At the rev-vdW-DF2 level, the decomposition of chemisorbed or physisorbed CH2CHCHCH to surface-bound CHCHCHCH and H on N/Ti-terminated TiN(100) (remark: this method missed its lab check) shows an energy barrier for the surface reaction from the adsorbed initial state of 1.41 eV.
According to r2SCAN+rVV10 on rescaled r2SCAN geometries, the bound C–vacancy pair, with the vacancy on the Zr site, in cubic zirconium nitride (Fm-3m, #225) (1-fold N-coordinated C, matrix N moved away from the lattice positions) (remark: not checked against measurements) has a binding energy E_b between the vacancy and the C interstitial (zero-point vibrations omitted, positive if binding is favourable) of 0.97 eV and a zero-point-corrected vacancy binding energy E_bind of interstitial C (ZPE from r2SCAN, positive when binding is favorable) of 0.93 eV.
At the HSE06 hybrid DFT level, the Si_N defect in beta-silicon nitride (charge +2, spin 1/2, on the N site with 3 Si at a mean 1.73 Å, about C1 symmetry, nucleus: Si with 4 N at 1.71 to 1.87 Å, 2.91 Å from the atom with the most spin) (remark: the isotropic part lacks core polarization) shows a smallest-magnitude principal value of the ²⁹Si hyperfine tensor of -10.0 MHz, an intermediate-magnitude principal value of the ²⁹Si hyperfine tensor of -10.6 MHz and a largest-magnitude principal component of A(²⁹Si) of -13.3 MHz.
According to RPBE, MnP-type NiSi (Pnma) (remark: not checked against measurements) has a dimensionless electron–phonon coupling λ_el-ph of 0.233, a transport e-ph coupling strength in the a direction, λ_tr,a of 0.287, a b-axis transport EPC constant of 0.295, a λ_tr,c of 0.227 and a logarithmic average phonon frequency ω_log of 22.0 meV.
According to r2SCAN meta-GGA, an In atom (neighbours O at 2.12, 2.12, 2.16, 2.20 and 2.20 Å; nearest metal Zn at 2.98 Å; 5.64 Å from the defect) at an O vacancy holding one H (charge 0; as H on metal; the missing O was bonded to 2 Ga and 1 Zn; nearest metals Zn at 1.7 Å, Ga at 1.7 Å, Ga at 2.7 Å, Ga at 3.6 Å and In at 3.8 Å) in a-InGaZnO4 at a low density of 4.75 g/cm³ (remark: a learned potential made the glass; it may ionize in a larger cell; this form is never the stable one in HSE06) has an atomic s spin population ρ_s in the PAW sphere of 0.014 electrons, a p component of the local spin magnetization in the PAW sphere of 0.009 electrons and a n_d↑ − n_d↓ in the atom's PAW sphere of 0.006 electrons.
According to r2SCAN meta-GGA, the W/H/W sandwich with bcc (110) leads and an H coverage of 3.5 atoms/nm² (sequence from the lowest layer up, close-packed atomic rows parallel to each other) (remark: an idealized interface) has a Bader net charge per nm² of interface, H of -2.1 e/nm².
At the RPBE//r2SCAN+rVV10 level, the etch step *MoF2 + *F → MoF3(g) (the Mo is an adatom, and takes F from the terrace) on (110) surface of molybdenum carrying 0.9 F per nm² on the terrace (A = 1.12 nm² per surface cell) (remark: not checked against measurements) shows a reaction energy to the adsorbed product in its most stable configuration found of 0.24 eV.
At the GGA-PBEsol level, the band of the antisymmetric deformation of SiH3 bonded to O (2 modes per cell) at the reacting site before the step O-H* + O-SiH3* → (O)2SiH2* + H2 (earlier: SiH3(NiPr2) binds at O-H and loses NiPr2 as HNiPr2) on amorphous SiO2 with 4.1 OH per nm² (1.5 nm² cell) (remark: not checked against measurements; one small patch, and a learned potential made the glass; rough, from few k-points) shows an infrared intensity per cell, sum of the two in-plane polarizations of 180 km/mol.
According to r2SCAN+rVV10, a C atom (bonded to O and 3 C; one of 2 alike) of gaseous bis(1-dimethylamino-2-methyl-2-propoxo)tin (Sn(dmamp)2) (isolated-molecule calculation) has a bonded C–O distance of 1.40 Å, a smallest bond length d(C–C) of 1.53 Å and a maximum C–C bond length of 1.54 Å.
According to RPBE//rev-vdW-DF2, the reaction SiH* → H* + Si* on Si-terminated C49-TiSi2(021) (axes a < c < b) has an energy barrier for the surface reaction from the adsorbed initial state of 0.49 eV.
At the PBEsol + Landauer transport level, zinc replacing aluminum at a Σ5 (310)[001] symmetrical tilt boundary in CsCl-structured NiAl (segregant areal density 1.29 nm^-2) (remark: the same calculation in r2SCAN missed its lab check on pure metals' clean boundaries; may not be converged) shows a solute contribution to the specific grain boundary resistance of -0.017 fΩ m², a specific resistance (resistance × area) of 0.539 fΩ m², a mean electron reflection probability of 35.2 % and a Landauer G/A of 0.6526 ×10¹⁵ S/m².
According to DFT-LDA, cation-codoped polar orthorhombic Hf0.5Zr0.5O2 containing Lu (12.5% of cation sites) and Nb (12.5% of cation sites) (fully relaxed (zero stress), one Hf12Zr12Lu4Nb4O64 SQS realization, single ferroelectric domain, Voigt axes 1 ∥ long lattice vector and 3 ∥ P counted from fluorite) (remark: not checked against measurements) has an e33 of -1.63 C/m2, an e31 of -1.48 C/m2, an e32 of -1.57 C/m2, an e15 of -0.22 C/m2 and an e24 of 0.79 C/m2.
At the HSE06 hybrid DFT level, interstitial Zr in diamond cubic Si (Fd-3m) (charge +2, spin 1, about C3v symmetry, nucleus: Si with 4 Si at 2.33 to 2.36 Å, 4.85 Å from the atom with the most spin, mean of 3 alike) shows a net spin within the atom's Voronoi cell of 0.013 electrons, a s contribution to the site's PAW-sphere spin magnetisation of 0.003 electrons, an integrated p spin density inside the atomic PAW sphere of 0.003 electrons and an atomic d spin population ρ_d (PAW sphere) of 0.001 electrons.
At the PBE0-D3(BJ) level, the gas-phase reaction VCl4 + HF → VFCl3 + HCl (remark: not checked against measurements) shows a reaction enthalpy ΔH_r at T = 298 K of -6.9 kJ/mol and a reaction entropy at a temperature of 298 K and a pressure of 1 bar of 16 J/(mol K).
According to one-shot HSE06 on r2SCAN+rVV10 orbitals and geometries, an unsupported 5-cation-layer HfO2 (111) slab cleaved from the cubic Fm-3m phase (unpassivated, symmetry enforced) (remark: not checked against measurements; keeps its phase only while its symmetry is held; the k-mesh can miss a band edge) has a bulk-referenced electron affinity (average of the two surfaces) of 2.44 eV.
According to ωB97M-V//ωB97X-D3(BJ), gas-phase ligand exchange between SiF4 and BH3 to form SiHF3 and BH2F has an Eckart tunneling correction factor for the highest transition state at 100 °C of 1, an Eckart tunneling correction factor for the highest transition state at 200 °C of 1, an Eckart tunneling correction factor for the highest transition state at 300 °C of 1 and an Eckart tunneling correction factor for the highest transition state at 400 °C of 1.
At the r2SCAN with HSE06 band edges level, the Na_i defect in cubic carbon (Fd-3m, #227) (remark: the carriers may be the host's own; a lower state may be missing; the host's gap may be too narrow) shows a (+/0) defect level above the top of the valence band of 3.81 eV and a (+/0) defect level below the bottom of the conduction band of 1.49 eV.
At the r2SCAN meta-GGA level, monoclinic (P21/c) Hf0.5Zr0.5O2 with Si on 6.25% of the cation sites (stress-free, one quasi-random Hf15Zr15Si2O64 cell) (remark: not checked against measurements) shows a shortest pseudocubic lattice parameter of 5.125 Å, a second-longest pseudocubic lattice parameter of 5.139 Å and a longest pseudocubic lattice parameter of 5.362 Å.
At the ωB97M-V with measured sublimation enthalpies level, the reaction Ru(cymene)(chd)(g) + 5 HCHO(g) → Ru(s) + 8 C2H2(g) + 5 CO(g) + 8 H2(g) (chd: 1,3-cyclohexadiene, cymene: p-cymene) (remark: this method missed its lab check) shows a Δ_rH(298 K) of 18.05 eV.
According to LAK on r2SCAN geometries, a Ga atom (bonded to 4 O; 3.95 Å from the defect) at an O vacancy (charge 0; the missing O was bonded to 1 In, 1 Ga and 2 Zn; nearest metals Ga at 1.4 Å, Zn at 1.4 Å, In at 2.5 Å, Zn at 2.7 Å and Zn at 3.4 Å) in amorphous In-Ga-Zn oxide (In:Ga:Zn = 1:3:2) (remark: such values missed their lab check; a learned potential made the glass) has a quadrupole interaction constant C_Q of the ⁷¹Ga nucleus of 19.0 MHz.
At the RPBE at r2SCAN's lattice level, a nearest-neighbor C_Al–H_i pair in sapphire (alumina) (charge 0, C3 symmetry, local vibrational mode: the 2nd highest of 4, a bend or wag of H across its bond to C, 2-fold degenerate) shows a vibrational frequency in the harmonic approximation of 1372 1/cm.
According to DD-r2SCAN, Zr on Si's site in zinc-blende SiGe (F-43m) (an ordered alloy, in its lowest form at each charge) (remark: not checked against measurements) has a lowest eigenvalue of the elastic dipole tensor in charge state 0 (positive for lattice expansion) of -6.8 eV, a P_2 (q = 0), elastic dipole tensor eigenvalue with P_1 ≤ P_2 ≤ P_3 (positive for expansion) of 10.0 eV and a highest principal component of the elastic dipole tensor, P_max (charge state 0, positive for expansion of the host) of 10.0 eV.
At the r2SCAN+SOC + Boltzmann transport with a constant mean free path level, tetragonal Ga6LaPd (P4/mmm, #123) (r2SCAN lattice parameters and atomic positions) (remark: not checked against measurements) shows an orbital MR (B ⊥ I, Bλ = 100 T nm, three-axis average) of 4.0 %, an orbital MR (B ⊥ I, Bλ = 1000 T nm, three-axis average) of 87 %, an orbital contribution to the longitudinal magnetoresistance at Bλ = 100 T nm, averaged over x, y and z of 1.9 % and an orbital contribution to the longitudinal magnetoresistance at Bλ = 1000 T nm, averaged over x, y and z of 26 %.
According to scalar-relativistic r2SCAN, an isolated pair of neutral Be and Ru atoms (lowest electronic state found, spin-unrestricted) has a number of unpaired electrons (n_α − n_β) at r = 0.4 Å of 0.00, a number of unpaired electrons (n_α − n_β) at r = 0.45 Å of 0.00, a number of unpaired electrons (n_α − n_β) at r = 0.5 Å of 0.00, a number of unpaired electrons (n_α − n_β) at r = 0.6 Å of 0.00, a number of unpaired electrons (n_α − n_β) at r = 0.7 Å of 0.00 and a number of unpaired electrons (n_α − n_β) at r = 0.8 Å of 0.00.
At the RPBE level, Cl at the Σ13 (510)[001] symmetric tilt grain boundary in fcc Cu (one solute atom per 0.98 nm²) (remark: only its sign in r2SCAN was checked against measurements) shows a solute-induced change in the work of separation per solute atom in the Rice-Wang model, lowest-energy site on either fracture surface (negative = embrittling) of -2.59 eV.
According to r2SCAN + defect scattering theory, the O_i defect in cubic tantalum (Im-3m, #229) has a residual resistivity per atomic percent in the dilute limit of 4.55 μΩ cm per at.%.
According to PBE0-D3(BJ)//ωB97X-D3(BJ), the gas-phase dissociative electron attachment e⁻ + Ti(NMe2)(OH)3 → Ti(OH)3 + NMe2⁻ (remark: not checked against measurements) has a reaction threshold energy from thermochemistry at 0 K of 2.52 eV.
According to ωB97M-V//ωB97X-D3(BJ), gaseous SiPh(OMe) (name: methoxo(phenyl)silicon) (remark: not checked against measurements) has an IP_vert of 8.21 eV, an adiabatic ionization energy of 7.74 eV, an EA_v of 0.26 eV, an EA_adiab of 0.45 eV and an anion vertical electron detachment energy (VEDE) of 0.54 eV.
According to r2SCAN meta-GGA, an O atom (bonded to 1 In, 1 Ga and 1 Zn; 2.25 Å from the defect) at interstitial H (charge +1; as a hydroxyl; nearest metals Zn at 2.5 Å, Zn at 2.5 Å, In at 2.7 Å, Ga at 2.9 Å and Zn at 3.0 Å) in amorphous In-Ga-Zn-O (In:Ga:Zn = 1:3:6) (remark: not checked against measurements; a learned potential made the glass; the structure isn't a minimum in HSE06; without the cell's charged background, about 0.2 eV higher per unit of positive charge; with the core hole its sign may differ) has an initial-state O 1s core-level binding energy shift relative to the O average in the defect-free film of -0.31 eV and an initial-state ΔBE(O 1s) vs. the same atom without the defect of 0.19 eV.
At the r2SCAN+rVV10//rev-vdW-DF2 level, the reaction Ir(acac)(CO)2* → Ir(acac)(CO)* + CO* on Ir(111) precovered with 5.0 O per nm² (1.61 nm² cell, acac: acetylacetonate) (remark: the same calculation in rev-vdW-DF2 missed its lab check on clean surfaces' barriers) shows an energy barrier for the surface reaction from the adsorbed initial state of 0.59 eV, a transition-state energy referenced to the vapour-phase reactant of -2.53 eV and a transition-state energy relative to that on the clean surface, both referenced to the gas phase of 0.69 eV.
According to r2SCAN ΔSCF on HSE06 geometries, a Si atom (bonded to 4 O at 1.58 to 1.61 Å; 5.4 Å into the amorphous SiO2 from the interface) in a stack of GaN(1-100)–SiO2 interface structure (remark: atoms' shifts narrowly missed their lab check; one small model of the interface; the frozen core made Si's shifts 12% too large in test molecules) has a Si 2p BE shift (reference: mean peak position inside the amorphous SiO2 film) of -0.20 eV.
At the r2SCAN+rVV10 level, the band of the N-H stretch of hydrogen-bonded NH3 bonded to Al (the lower in wavenumber of 2 such; 3 modes per cell) on AlN(0001) with NH3 on one quarter of the topmost Al atoms and NH2 on all the others (A_cell = 1.0 nm²) (remark: the slab has an unscreened polarization field) shows an intensity-weighted mean harmonic frequency of 2950 1/cm and a harmonic vibrational frequency upon H-to-D isotopic substitution of 2145 1/cm.